DFT results

Q: What does HSE06 hybrid DFT give for GaZnHfSc (space group #99) (remark: doubtful: it includes the strain energy of another functional's geometry)?
A: The formation energy from the elements is -0.4 eV atom⁻¹.

Task: estimate the PET-OMAD-S (machine-learned potential) result for Au2YMg (space group #225).
Answer: formation energy from the elements -0.8 eV atom⁻¹

Q: What does MACE-MPA-0 (machine-learned potential) give for Y3CuN2S2 (space group #115)?
A: The formation energy from the elements is -1.3 eV atom⁻¹.

Task: estimate the DFT-LDA result for ZnPd2MgLa (space group #119) (remark: doubtful: it includes the strain energy of another functional's geometry).
Answer: formation energy from the elements -0.6 eV atom⁻¹

Task: estimate the PET-OMat-S (machine-learned potential) result for NiZnTa (space group #194).
Answer: formation energy from the elements -0.2 eV atom⁻¹

Task: estimate the TM result for Ag2PbSnCl6 (space group R3) (remark: doubtful: it relaxed to a cell whose proportions differ from the given one's by over 8%).
Answer: formation energy from the elements -0.9 eV atom⁻¹

Q: What does DFT (PBEsol) give for Hf2N2Se (space group #164)?
A: The formation energy from the elements is -1.7 eV atom⁻¹.

Task: estimate the r2SCAN meta-GGA result for ordered Mg0.5Hg0.5Se (space group #166).
Answer: formation energy from the elements -0.8 eV atom⁻¹

Task: estimate the DFT (PBEsol) result for CuTa (space group #62).
Answer: formation energy from the elements 0.2 eV atom⁻¹

Task: estimate the PET-OMAD-S (machine-learned potential) result for WV2SiC4 (space group P3m1).
Answer: formation energy from the elements 0.2 eV atom⁻¹

Task: estimate the r2SCAN+D3(BJ)+SOC result for Al2In2PAs3 (space group #8).
Answer: formation energy from the elements -0.5 eV atom⁻¹

Task: estimate the HSE06 hybrid DFT result for ordered Cs0.5Rb1.5Te (space group #115) (remark: doubtful: it includes the strain energy of another functional's geometry).
Answer: formation energy from the elements -1.1 eV atom⁻¹

Q: What does DFT (PBEsol) give for Au3SeF2 (space group #71)?
A: The formation energy from the elements is -0.3 eV atom⁻¹.

Q: What does HSE06 hybrid DFT give for Pt2Rb2CsFrH4 (space group #38)?
A: The formation energy from the elements is -0.3 eV atom⁻¹.

Q: What does HSE06 hybrid DFT give for TiNiAl2 (space group P4/mmm) (remark: doubtful: it includes the strain energy of another functional's geometry)?
A: The formation energy from the elements is -0.6 eV atom⁻¹.

Q: What does MS0 give for Mg2YCo2 (space group I4/mmm)?
A: The formation energy from the elements is 0.0 eV atom⁻¹.

Task: estimate the HSE06 hybrid DFT result for PtFe4Cr (space group #216).
Answer: formation energy from the elements 0.0 eV atom⁻¹

Q: What does DFT (PBEsol) give for CsRbH2Br4 (space group I422)?
A: The formation energy from the elements is -1.2 eV atom⁻¹.

Task: estimate the DFT-LDA result for Zn2OS (space group #8) (remark: doubtful: it includes the strain energy of another functional's geometry).
Answer: formation energy from the elements -1.2 eV atom⁻¹

Task: estimate the LAK result for Ti2TaPd (space group P4/mmm).
Answer: formation energy from the elements -0.3 eV atom⁻¹

Q: What does r2SCAN+D3(BJ) give for GeSSe (space group #31)?
A: The formation energy from the elements is -0.3 eV atom⁻¹.

Task: estimate the PET-OMat-S (machine-learned potential) result for Ga2Al5P4Bi3 (space group #160).
Answer: formation energy from the elements -0.2 eV atom⁻¹

Q: What does r2SCAN meta-GGA give for Sn4SiGe3 (space group Pmm2)?
A: The formation energy from the elements is 0.1 eV atom⁻¹.

Q: What does AM05 give for NbZr3Si4 (space group #6) (remark: doubtful: it includes the strain energy of another functional's geometry)?
A: The formation energy from the elements is -0.9 eV atom⁻¹.